[r2SCAN+rVV10] lone hydrogen adatom on otherwise adsorbate-free β-Si₃N₄(0001) (remark: the surface is metastable, as it has a lower form): adatom–N bond length (shortest) at the most stable site = 1.01 Å, adatom z coordinate at its ground-state site, with the clean surface's topmost atom at z = 0 = 0.53 Å, Bader charge at the most stable site = 0.40 e, absolute value of the Hirshfeld-projected spin moment on the adatom, most stable site = 0.00 Bohr magnetons
[r2SCAN+rVV10] lone Co ad-atom directly on GaN(10-10), with no layer in between (remark: functionals disagree on its spin): shortest interatomic distance to N at the top of the lowest hopping barrier = 2.26 Å, hTS of the easiest hop (zero at the clean surface's outermost atom) = 1.14 Å, Bader charge at the transition state for the most favourable hop = 0.41 e, absolute Hirshfeld spin moment of the adatom at the saddle point of the easiest hop = 2.36 Bohr magnetons